formula, symmetry, system, theory, remark, result
iodyl fluoride, "Cc, #9", "+3% biaxial strain in the (010) plane, other dimensions held", DD-r²SCANH, -, calculated VBM–CBM gap 4.58 eV
MgCdS2, Pm, -, DFT (r2SCAN), -, ε∞ (isotropic average) 4.246; long-wavelength index of refraction (isotropic average) 2.061
SnRh2Ba, "R-3m, #166", +1.5% uniaxial strain along [0001], DFT (r2SCAN), without LO-TO splitting, maximum zone-center phonon frequency (no LO-TO splitting) 212 1/cm
Zr2As, "P4/nmm, #129", -, r²SCAN+SOC, -, electronic density of states near the Fermi level (within about 0.4 eV) 0.557 states/eV per atom
Sn2RbCsO3, "R-3m, #166", at 6 GPa, DFT (LDA), -, calculated minimum vertical band gap 0.500 eV
Zn2Ni4La, "I4/mmm, #139", -, AM05, -, electronic density of states near the Fermi level (within about 0.2 eV) 0.741 states/eV per atom
Ru5Mo3, "P-6m2, #187", -, hybrid DFT (HSE06), -, electronic density of states near the Fermi level (within about 0.2 eV) 0.708 states/eV per atom
ordered In0.75Ga0.25N, "P3m1, #156", -, PET-OMat-S (machine-learned potential), -, atomic volume 15.0 Å3/atom